Calculated properties

1. MgZn<sub>7</sub>Se<sub>8</sub> in F-43m, Rh<sub>Zn</sub> defect, ordered alloy, Wyckoff 4b, NN: 4 Se, d<sub>avg</sub> = 2.47 Å, Δμ<sub>i</sub> = 0 vs. pure elements: r2SCAN with HSE06 band edges (remark: not checked against measurements) defect formation energy at mid-gap 2.42 eV, equilibrium charge state for a mid-gap Fermi level 0.00 e